Simulation summary

1. borophosphosilicate glass (Si28B6P4O75, B:P:Si = 3:2:14), reaction B-O + CH3OH → B-OCH3 + H-O of one molecule with one B-O bond, at the transition state for a representative 1.35 Å B–O bond, attacked B coordinated by 3 O, leaving O by 1 B and 1 Si at 149° to the bond: r2SCAN+rVV10 (remark: the glass is a bond-switching model; the attacked bond doesn't fully break) Bader charge on the attacked B atom 2.44 e, Bader charge on the leaving O atom -1.53 e, AIM charge on the oxygen atom from the reactant molecule -1.31 e, net atomic charge of the transferred H from Bader analysis 0.63 e
2. GaSb-I, O_Sb, M_tot = 0 μ_B at q = +1, M_tot = 1 μ_B at q = 0: hybrid DFT (HSE06) (remark: one charge is never the lowest (negative U); one vibration describes it poorly; from an extrapolated curve; such barriers missed their lab check, and real ones can be far lower) classical activation energy for hole capture at charge 0, from the CC diagram 0.02 eV
3. TiN (Fm-3m), open step edge running parallel to [11-2] on Ti-terminated (111) terraces, single-layer step from (153) vicinal with 4.5 Å wide terraces, unreconstructed, termination with the second-lowest edge energy (PBEsol, μ at midpoint of elemental limits), least-coordinated atom Ti, CN 2, stoichiometric, Ti with CN = 3 (r ≤ 2.53 Å): DFT-PBEsol outward displacement from the bulk position normal to the vicinal surface -0.13 Å, average change from bulk in the lengths of bonds to neighboring atoms -4.7 %, occupied d-band center relative to the Fermi level -2.66 eV
4. ferroelectric Pca2_1 Hf0.5Zr0.5O2(001) film sandwiched between O-terminated IrO2(100) electrodes under short-circuit conditions, 8 cation planes thick, ordered alloy, rutile IrO2 strained to fit the film, abrupt single-domain model, polarization counted from cubic fluorite, with 1 O removed for each outermost cation at its top interface, polarized toward the top interface: PBEsol on r2SCAN+rVV10 geometries (remark: not checked against measurements; some inner layers became tetragonal or distorted; an electrode reconstructed; the reference film became distorted at an interface; includes any change in the interface's reconstruction) energy relative to the stoichiometric interface (O2 reference at 0 K, uncorrected) 3.46 eV per O removed
5. clean AlAs(001) with the c(4×4)β reconstruction, neutral Sb atom on As's site, lateral cell area of 1.28 nm²: RPBE//r2SCAN+rVV10 (remark: r2SCAN+rVV10 missed its lab check) surface segregation energy relative to the eighth atomic layer (negative when favoured) -1.03 eV, segregation energy from the eighth atomic layer to the second atomic layer (a fourfold site next to two anions) (negative if favourable) -0.50 eV, segregation energy from the eighth atomic layer to the second atomic layer (a threefold site next to one anion) (negative if favourable) -0.57 eV, segregation energy E(L4) − E(L8) -0.18 eV, energy change on moving the substituent from the eighth atomic layer to the sixth (negative if favourable) 0.02 eV
6. theta-Al2O3 (C2/m), Hf on Al's site next to Mg on Al's site, charge +1, spin 1/2, on the Al site with 6 O at a mean 1.93 Å and the Al site with 6 O at a mean 1.93 Å, about C1 symmetry, nucleus: Mg with 6 O at 1.97 to 2.09 Å, part of the defect, 2.08 Å from the atom with the most spin: r2SCAN on HSE06 geometries (remark: HSE06, which gave the structure, may spread the hole too far) ²⁵Mg nuclear quadrupole coupling constant 5.86 MHz, local spin population from Voronoi analysis -0.004 electrons
7. hafnon (HfSiO4), Sb_Hf, M_tot = 0 μ_B at q = +1, M_tot = 1 μ_B at q = 0: DFT (r2SCAN) (remark: one charge is never the lowest (negative U); this method missed its lab check) (+/0) donor level above the valence band 2.49 eV, (+/0) donor level below the conduction band 3.50 eV
8. NiSi (Pnma), MnP-type structure, axes b < a < c, in hydrostatic tension: DFT (r2SCAN) (remark: past the first instability in r2SCAN) minimum Christoffel stiffness over all directions and polarisations (8% mean linear strain) -2.2 GPa, minimum Christoffel stiffness over all directions and polarisations (10% mean linear strain) -136.1 GPa
9. α-cristobalite SiO2(101) surface with 4.9 single silanol groups per nm², band of the Si-O stretch of OH bonded to Si (mixed with the motion of the slab's own bonds; bend of OH bonded to Hf and Si; 6 modes per cell) at the reacting site after the step O-H* + Hf(OiPr)4 → O-Hf(OiPr)3* + iPrOH, A_cell = 1.6 nm²: rev-vdW-DF2 (remark: such values missed their lab check in r2SCAN+rVV10; the product may have lower forms) intensity-weighted centroid of the harmonic frequencies 939 cm-1
10. TiB2 (P6/mmm), Cl_i, at 1 bar Cl2, assuming no compound formation: RPBE on rescaled r2SCAN geometries (remark: not checked against measurements) common logarithm of the equilibrium Cl-to-host atom ratio in solid solution at 100 °C -165.7, common logarithm of the equilibrium Cl-to-host atom ratio in solid solution at 400 °C -94.2, common logarithm of the equilibrium Cl-to-host atom ratio in solid solution at 800 °C -61.0
11. HfCp(NMe2)3 adsorbed on Ge(100)-(2×1), with one OH and one H on each dimer, and every OH on the same side of the row, adsorbed as the whole molecule, 0.78 per square nanometre: rev-vdW-DF2//r2SCAN+rVV10 (remark: not checked against measurements; partly dissociated, with a bond stretched by over 18%; at best metastable, as a reacted form is lower in r2SCAN+rVV10) adsorption energy, negative when adsorption is favourable -0.82 eV
12. TiAlN2 (I41/amd), Rh migration by the vacancy mechanism, an ordered alloy, on N's site, paired with a vacancy of N: PBEsol on r2SCAN geometries (remark: not checked against measurements) vacancy–solute binding energy, positive for attraction 0.91 eV
13. a shorted capacitor of polar (Pca21) Hf0.5Zr0.5O2 (001) between Si-ended CoSi2(001) electrodes, 8 cation planes thick, ordered alloy, fluorite-type CoSi2 strained to fit the film, abrupt single-domain model, polarization counted from cubic fluorite, with 1/2 O added for each outermost cation at its top interface, at the top electrode: RPBE on r2SCAN+rVV10 geometries (remark: the same calculation in r2SCAN+rVV10 missed its lab check; the electrode is strained by up to 5.1%; includes any change in the interface's bonding) change in electron barrier height on polarisation reversal (pointing away from the electrode minus towards it) 1.36 eV
14. transition state of the gas-phase ligand exchange Mo((CH3)3CN)2Cl2 + SiH3N(CH3)2 → Mo((CH3)3CN)2(N(CH3)2)Cl + SiH3Cl, on the singlet potential energy surface: ωB97X-D3(BJ) Mo···Cl separation in the bond undergoing cleavage 3.41 Å, Mayer bond order (MBO) of the Mo–Cl bond being broken 0.11, Si···N separation in the bond undergoing cleavage 2.92 Å, Mayer bond order (MBO) of the Si–N bond being broken 0.06, incipient Mo–N bond distance 1.97 Å, MBO(Mo···N) for the bond being formed 0.83
15. TaB2 (P6/mmm), C_i, in 1 bar CH4 + 1 bar H2, provided no compound precipitates: RPBE on rescaled r2SCAN geometries (remark: not checked against measurements; the real crystal is probably full of vacancies, unlike this ideal one) log10 of the carbon solubility (atoms per host atom) at 100 °C -81.3, log10 of the carbon solubility (atoms per host atom) at 400 °C -42.8, log10 of the carbon solubility (atoms per host atom) at 800 °C -24.6
16. Si(111) slab with a single H atom adsorbed on every top-layer atom, band of the N-C stretch of CH2 bonded to C and N (mixed with the N-C stretch of CH3 bonded to N; 3 modes per cell) at the reacting site after the step Si-H* + Hf(NEtMe)4 → Si-Hf(NEtMe)3* + HNEtMe, A_cell = 1.2 nm²: DFT-PBEsol (remark: not checked against measurements; the product may have lower forms; rough, from few k-points) infrared intensity per cell, sum of the two in-plane polarizations 86 km/mol
17. Y at the Σ9 (221)[1-10] symmetric tilt grain boundary in fcc Cu, one solute atom per 0.77 nm²: RPBE (remark: only its sign in r2SCAN was checked against measurements) ΔW_sep per solute atom (Rice-Wang), as-cleaved solute site, negative for embrittlement 0.06 eV
18. CH3CH2I(ad) → C2H5(ad) + I(ad) on EtCp/Mo(110) (EtCp precoverage 2.3 × 10¹⁴ cm⁻²), lateral cell area: 1.75 nm²: RPBE//rev-vdW-DF2 (remark: the barrier may be too high, as the path starts above the reactants' lowest state; the barrier may be too low, as DFT didn't follow the whole path) ETS − E(separately adsorbed products) 1.62 eV
19. gaseous IrCp(PH3), name: (cyclopentadienyl)(phosphine)iridium: binary-encounter-Bethe (BEB) theory on G0W0 levels//ωB97X-D3(BJ) (remark: not checked against measurements) σ_ion (total, electron impact, 50 eV) 25.9 Å², σ_ion (total, electron impact, 70 eV) 26.5 Å², σ_ion (total, electron impact, 100 eV) 25.2 Å², σ_ion (total, electron impact, 200 eV) 19.5 Å², σ_ion (total, electron impact, 500 eV) 11.2 Å², σ_ion (total, electron impact, 1000 eV) 6.73 Å²
20. gaseous Fe(CO)3(NH3), name: amminetricarbonyliron: CCSD(T)//ωB97X-D3(BJ) (remark: not checked against measurements; spin-contaminated) vertical ionization energy 7.12 eV, vertical electron affinity (VEA) 0.31 eV, electron affinity (adiabatic) 0.82 eV, anion VDE 1.22 eV
21. amorphous In-Ga-Zn oxide (In:Ga:Zn = 4:1:1), O atom (neighbours Ga at 1.86 Å (which has 4 O), In at 2.06 Å (6 O), In at 2.17 Å (6 O); 3.73 Å from the defect) at an O vacancy with one H 4.1 Å away (charge -1; as H on metal; the missing O was bonded to 3 In and 1 Ga; the metals nearest to the vacant site are In at 1.6 Å, In at 1.7 Å, In at 2.5 Å, In at 3.3 Å and In at 3.4 Å): LAK on r2SCAN geometries (remark: such values missed their lab check; a learned potential made the glass; it may ionize in a larger cell; metals trap two of the electrons, and in HSE06 such forms are almost never as stable as charge +1) NQCC C_Q for ¹⁷O 4.15 MHz, electric-field-gradient (EFG) asymmetry η 0.30
22. m-HfO2, W_Hf: hybrid DFT (HSE06) (remark: spin-orbit coupling matters here, and is left out; less sure for a partly filled d or f shell; the host's gap may be too narrow) (-/3-) transition level above the valence band 5.40 eV, (-/3-) transition level below the conduction band 0.32 eV
23. gas-phase ligand exchange ScCp2Cl + AlH3 → ScHCpCl + AlH2Cp: collision-limit rate theory on PW6B95-D3(BJ)//ωB97X-D3(BJ) (remark: not checked against measurements; no saddle was found, and the real rate may be far lower; the pair may be trapped as a complex) common logarithm of an upper bound on the second-order rate coefficient in cm³ molecule⁻¹ s⁻¹ at 100 °C in the infinite-pressure limit -25.9, common logarithm of an upper bound on the second-order rate coefficient in cm³ molecule⁻¹ s⁻¹ at 200 °C in the infinite-pressure limit -21.9, common logarithm of an upper bound on the second-order rate coefficient in cm³ molecule⁻¹ s⁻¹ at 300 °C in the infinite-pressure limit -19.3, common logarithm of an upper bound on the second-order rate coefficient in cm³ molecule⁻¹ s⁻¹ at 400 °C in the infinite-pressure limit -17.5
24. adsorbed SiH3 on Rh(111) bearing 1.3 preadsorbed 1,1,1,5,5,5-hexafluoroacetylacetonate (hfac) groups per nm², 1.57 nm² cell, hfac: hexafluoroacetylacetonate: rev-vdW-DF2 net charge of the adsorbed species by Bader analysis 0.83 e, change in work function due to adsorption -0.15 eV, highest unscaled harmonic adsorbate frequency ω_max 2155 cm-1